Simulation summary

dehydrated amorphous SiO2 with strained, exposed Si sites and 1.4 free OH/nm², N atom (bonded to 2 C, and to Si of the surface) of intact adsorbed 1,2,4-triazole, coverage 0.69 per nm² / r²SCAN ΔSCF on r²SCAN+rVV10 geometries (remark: not checked against measurements; one small patch, and a learned potential made the glass; the surface is metastable, as it has a lower form) / core-level N 1s binding-energy shift (relative to N bonded to 2 C in gaseous triazole) 2.35 eV / initial-state part of the N 1s shift (relative to N bonded to 2 C in gaseous triazole) 3.35 eV / final-state (screening) part of the N 1s shift (relative to N bonded to 2 C in gaseous triazole) -1.00 eV
OH/NH-covered β-Si3N4(0001), with 6.0 OH nm⁻² and 6.0 NH nm⁻², reaction O-H* + MoO2(acac)2 → O-MoO(OH)(acac)2* (MoO2(acac)2 = bis(acetylacetonato)dioxomolybdenum), 1.50 nm² cell, gas at 10 Pa / transition-state theory on r²SCAN+rVV10 (remark: this method missed its lab check on sticking probabilities; a higher saddle may lie on the way; an unconfirmed saddle; from a constrained structure, not a true saddle; the slab has a lower form; with estimated vibrations) / log10 of the first-order pre-exponential factor for reaction of the adsorbed species in s⁻¹ at 250 °C 12.2 / log10 k_fwd (k_fwd in s⁻¹, adsorbed reactant) at 250 °C 1.3
bare ruthenium (0001) substrate, band of the antisymmetric deformation of CH3 bonded to Ru and Si (mixed with the antisymmetric deformation of CH3 bonded to Si; the higher in wavenumber of 2 such; 2 modes per cell) at the reacting site before the step Cl* + SiMe3* → SiMe3Cl (earlier: SiMe3Cl dissociates at its bond to Cl), 1.0 nm² cell / r²SCAN+rVV10 / share of the assigned vibration in the band 72 %
Mg/Zr co-doped rocksalt AlN with 8.33% Mg and 8.33% Zr on the cation sites, stress-free, one quasi-random Al40Mg4Zr4N48 cell / r²SCAN+rVV10 / effective coordination number of nitrogen 5.8 / average bond length lav of N 2.054 angstrom